Calculated properties

## hexagonal La2O3 (P-3m1, #164), N substitutional on O next to a N substitutional on O, charge -1, spin 1/2, on the O site with 6 La at a mean 2.73 Å and the O site with 4 La at a mean 2.39 Å, about Cs symmetry, nucleus: La with 6 O at 2.37 to 2.86 Å and 1 N at 2.39 Å, 5.08 Å from the atom with the most spin
PBEsol on HSE06 geometries results
remark: this charge is never the stable one; the isotropic part lacks core polarization
A_iso(¹³⁹La): 46.8 MHz
b(¹³⁹La) (A∥ = a_iso + 2b): 5.14 MHz